DFT (PBEsol) predicts that an As(Mn) center in intermetallic MnAl (No. 221) (1 in 16) has an average DOS within approximately ±0.4 eV of the Fermi level of 0.882 states/eV per atom, a spin polarization ratio near the Fermi energy of -58.01 %, a net spin magnetisation per cell of 26.19 μB and a max. atomic spin moment ms of 2.262 μB.

vdW-DF3-opt2 gives a Se(P)^0 center in Y8GaP3Se4 (No. 166) (32-atom cell, from the pure elements) (remark: doubtful: it includes the strain energy of another functional's geometry) an E_form of -0.3 eV.

r2SCAN+rVV10 predicts that PtSe2 (platinum selenide) (No. 166) has a cell parameter a of 3.708 Å and a c of 33.23 Å.

r2SCAN+SOC predicts that the (100) face of YPd2Si (yttrium palladium silicide) (No. 62) (3.6 Å film) has a WF of 4.0 eV.